Calculated properties

SiCl overlayer on Mo(110), 1.12 nm² surface supercell by rev-vdW-DF2 (remark: lies above a mixture of thinner and denser layers in rev-vdW-DF2) => mean formation energy per adsorbate (11.6 per nm², against SiH4(g), HCl(g) and H2(g)) -1.72 eV
HCOO overlayer on Ru(10$\bar{1}$1), 0.93 nm² surface supercell by RPBE//rev-vdW-DF2 => mean formation energy per adsorbate (7.6 per nm², against H2O(g), CH4(g) and H2(g)) 1.81 eV, mean formation energy per adsorbate (8.6 per nm², against H2O(g), CH4(g) and H2(g)) 2.13 eV, mean formation energy per adsorbate (10.8 per nm², against H2O(g), CH4(g) and H2(g)) 2.76 eV
Si/Ti-terminated (131) surface of C54-type TiSi$_{2}$ with an adsorbed CHC layer (lattice constants a < b < c), 1.11 nm² surface supercell by rev-vdW-DF2 (remark: not checked against measurements; the surface itself rearranges) => mean formation energy per adsorbate (6.3 per nm², against CH4(g) and H2(g)) 3.02 eV, mean formation energy per adsorbate (8.1 per nm², against CH4(g) and H2(g)) 3.27 eV, mean formation energy per adsorbate (9.0 per nm², against CH4(g) and H2(g)) 3.41 eV
Si-terminated tetragonal MoSi$_{2}$(112) with an adlayer of C atoms, 1.24 nm² surface supercell by rev-vdW-DF2 (remark: not checked against measurements; the surface itself rearranges; at best metastable in rev-vdW-DF2) => mean formation energy per adsorbate (8.1 per nm², against CH4(g) and H2(g)) 2.36 eV
an adlayer of OH on Si-terminated CoSi2(111), 1.12 nm² cell by r²SCAN+rVV10//rev-vdW-DF2 (remark: not checked against measurements; the surface itself rearranges; may be far too high, as forms that rebuild the surface were set aside) => mean formation energy per adsorbate (17.9 per nm², against H2O(g) and H2(g)) -0.83 eV